{"formula": "YZn3N3", "sg": "P6_3/mmc", "xc": "r²SCAN", "density [g/cm³]": 6.30, "energy above competing phases [meV/atom]": -42, "cohesive energy [eV/atom]": 3.89}
{"formula": "K2ZrS2F2", "sg": "C2/m", "xc": "r2SCAN+rVV10", "density [g/cm³]": 3.05, "energy above competing phases [meV/atom]": -40, "cohesive energy [eV/atom]": 4.89}
{"formula": "KTa2O5", "sg": "I4_1/amd", "xc": "r²SCAN", "density [g/cm³]": 8.06, "energy above competing phases [meV/atom]": 77, "cohesive energy [eV/atom]": 6.73, "states at Fermi level [per eV per atom]": 0.10}
{"formula": "fluorite-type SrBr2", "experiment": "SrBr2 (P4/n): density 4216 kg/m³ (297 K), cohesive energy 263.6 kcal/mol", "xc": "r2SCAN+rVV10", "density [g/cm³]": 4.14, "energy above competing phases [meV/atom]": 19, "cohesive energy [eV/atom]": 4.04}